Compound, Case, Method, Result
Y-doped polar orthorhombic HfO2 (Pca2₁) with Y on 6.25% of cation sites and charge-compensating vacancies on 1.56% of O sites, "(001) film, biaxial strain ε = -2%, one quasi-random cation arrangement in a Hf30Y2O63 cell", r2SCAN+rVV10, effective number of nearest neighbors of Y 6.3; mean bond length around Y 2.237 Å; effective number of nearest neighbors of Hf 6.7; mean bond length around Hf 2.114 Å; effective number of nearest neighbors of O 3.4; mean bond length around O 2.117 Å
Y-doped polar orthorhombic Hf0.5Zr0.5O2 (Pca2₁) with Y on 6.25% of cation sites and charge-compensating vacancies on 1.56% of O sites, "(111) film, biaxial strain ε = +1%, one quasi-random cation arrangement in a Hf15Zr15Y2O63 cell", r2SCAN+rVV10, effective number of nearest neighbors of Y 6.4; mean bond length around Y 2.266 Å; effective number of nearest neighbors of Hf 6.7; mean bond length around Hf 2.137 Å; effective number of nearest neighbors of Zr 6.6; mean bond length around Zr 2.147 Å
"antipolar orthorhombic (Pbca) ZrO2 with Y on 6.25% of the cation sites and compensating vacancies on 1.56% of the O sites, with the dopants filling adjacent cation planes in turn, normal to the polar phase's b axis", "relaxed lattice, Zr30Y2O63 simulation cell", r2SCAN+rVV10, effective number of nearest neighbors of Y 6.4; mean bond length around Y 2.262 Å; effective number of nearest neighbors of Zr 6.7; mean bond length around Zr 2.147 Å; effective number of nearest neighbors of O 3.4; mean bond length around O 2.149 Å